Calculated properties

Task: estimate the r²SCAN+rVV10 result for a substrate-free Hf0.5Zr0.5O2 film with a thickness of 6 cation layers, cut parallel to the (010) plane of the polar Pca21 crystal (polar axis: c, cation order: alternating Hf/Zr planes, biaxial strain: +3%, adsorbates: none) (remark: not checked against measurements; the k-mesh can miss a band edge).
Answer: two-surface average ionization energy (IE) 7.42 eV, depth of the conduction band minimum below the vacuum level, averaged over both faces 3.44 eV and theoretical energy band gap (counting any surface states) 3.98 eV

Task: estimate the r²SCAN+rVV10 result for a free-standing (001) slab of antipolar orthorhombic (Pbca) ZrO2 with 4 cation layers (pristine surface, indexed using lattice parameters 10.1, 5.3 and 5.1 Å) (remark: not checked against measurements; it may have no barrier to the lower form; only metastable; the k-mesh can miss a band edge).
Answer: two-surface average ionization energy (IE) 6.98 eV, depth of the conduction band minimum below the vacuum level, averaged over both faces 3.09 eV and theoretical energy band gap (counting any surface states) 3.89 eV